DFT results

We ran TPSS on calcite-type InBO3 and found that its electron band mass is 0.43 m₀. We ran TM on orthorhombic Al2Ga2InP5 (space group C222) (remark: doubtful: it includes the strain energy of another functional's geometry) and found that its formation energy per atom is -0.38 eV atom⁻¹. We ran r²SCAN on tetragonal Cu3AsTe4 (space group I-42m) and found that its density of states within about 0.2 eV of the Fermi energy is 0.324 states/eV per atom. We ran HSE06 on LaSb2 (space group P4/nmm) and found that its computed band gap Eg is 0.00 eV. Measurements on LaSb2 (Cmce) find a band gap of 0 eV (a metal, no gap). When trigonal Cd2YbP2 (space group P-3m1) is calculated with WC, the computed band gap Eg is 0.00 eV. We ran PBEsol on monoclinic TiZrAs2Se2 (space group C2/m) and found that its average volume per atom is 18.7 Å³ per atom. When monoclinic BAlSb2 (space group Cm) is calculated with PBEsol, the mean bond length between the B site and its 10 nearest neighbours is 2.995 Å. We ran optB88-vdW on cubic NiSr2O4 (space group Fd-3m) and found that its magnetization M is 0.57 μ_B/atom. We ran mBEEF on Ba2CoB2O6 (space group R-3m) (+3.6% biaxial strain in the (0001) plane, other dimensions held) (remark: doubtful: the average over energy may be far from the value at the Fermi level itself, and can even change the other way) and found that its density of states within about 0.4 eV of the Fermi energy is 0.254 states/eV per atom. We ran SevenNet-0 (machine-learned potential) on tetragonal Zn2GeTiP4 (space group I-4) and found that its single-crystal elastic constant C44 is 15.42 GPa, its Poisson's ratio (Hill) is 0.402, its polycrystalline P-wave velocity is 4.676 km/s, its transverse sound velocity vt of the polycrystalline aggregate is 1.893 km/s and its Debye temperature from elastic wave velocities is 230.5 K. When post-perovskite MgGeO3 (space group Cmcm) is calculated with LDA, the electron band mass is 0.30 m₀. We ran LDA on C14H14N4O6 (space group P-1) (at 6 GPa) and found that its computed band gap Eg is 1.86 eV.